DFT results

Compound, Symmetry, Case, Functional, Remark, Result
(010) Pd₅Rh surface, "Cmmm, orthorhombic", thickness t = 11.6 Å, DFT-r2SCAN, -, density of electronic states g(E) within roughly 0.2 eV on either side of the Fermi level 1.926 states/eV per atom
(112̄0) CTaTiZn surface, "R3m, rhombohedral", thickness t = 9.2 Å, DFT-r2SCAN, -, density of electronic states g(E) within roughly 0.2 eV on either side of the Fermi level 0.538 states/eV per atom
(001) NbO₄V surface, "P2/c, monoclinic", thickness t = 10.0 Å, DFT-PBEsol, -, density of electronic states g(E) within roughly 0.2 eV on either side of the Fermi level 0.334 states/eV per atom; near-EF spin polarization 99.15 %; largest on-site spin moment 1.510 μB
(010) Au₂SbSn₂ surface, "Cmc2₁, orthorhombic", thickness t = 18.8 Å, DFT-HSE06, -, density of electronic states g(E) within roughly 0.2 eV on either side of the Fermi level 0.375 states/eV per atom
(110) Hf₆N₅ surface, "C2/m, monoclinic", thickness t = 9.1 Å, DFT-PBEsol, -, density of electronic states g(E) within roughly 0.2 eV on either side of the Fermi level 0.429 states/eV per atom
IrNiSb₂Sr, "P4/nmm, tetragonal", -, MVS, -, density of electronic states g(E) within roughly 0.2 eV on either side of the Fermi level 0.480 states/eV per atom
Sc6PAs5, C2/m, "(010) surface, 11.4 Å film", DFT (LDA), -, density of electronic states g(E) within roughly 0.2 eV on either side of the Fermi level 0.258 states/eV per atom
Co2NiCu, P3m1, "(11-20) surface, 3.7 Å film", DFT-PBEsol, -, density of electronic states g(E) within roughly 0.2 eV on either side of the Fermi level 1.213 states/eV per atom; largest on-site spin moment 1.954 μB
GeTiZr, "I4/mmm, tetragonal", -, DFT-r2SCAN, -, density of electronic states g(E) within roughly 0.2 eV on either side of the Fermi level 0.941 states/eV per atom
(101̄0) Mo₂Zn surface, "P3̄m1, trigonal", thickness t = 11.5 Å, DFT-HSE06, -, density of electronic states g(E) within roughly 0.2 eV on either side of the Fermi level 0.550 states/eV per atom
NiPdSn₂, "P3̄m1, trigonal", -, AM05, -, density of electronic states g(E) within roughly 0.2 eV on either side of the Fermi level 0.516 states/eV per atom; mean Fermi speed 7.160 10⁵ m/s
(101) Ir₂RuW₃ surface, "P4/mmm, tetragonal", thickness t = 10.7 Å, optB86b-vdW, -, density of electronic states g(E) within roughly 0.2 eV on either side of the Fermi level 0.881 states/eV per atom
(0001) Au₂In₃ surface, "P6₃/mmc, hexagonal", thickness t = 19.9 Å, DFT-r2SCAN, doubtful, density of electronic states g(E) within roughly 0.2 eV on either side of the Fermi level 0.415 states/eV per atom
(110) Fe₂Ni₅ surface, "C2/c, monoclinic", thickness t = 8.0 Å, r2SCAN+rVV10, -, density of electronic states g(E) within roughly 0.2 eV on either side of the Fermi level 0.730 states/eV per atom; near-EF spin polarization -60.21 %; largest on-site spin moment 3.197 μB
Mg₅Y, -, "film, in (101) orientation,, t_film ≈ 13 Å, surface ∥ parent {301}_tet", DFT-r2SCAN, -, density of electronic states g(E) within roughly 0.2 eV on either side of the Fermi level 0.688 states/eV per atom
Ti2ZnGe3, Amm2, "(010) surface, 3.7 Å film", SG4, -, density of electronic states g(E) within roughly 0.2 eV on either side of the Fermi level 0.928 states/eV per atom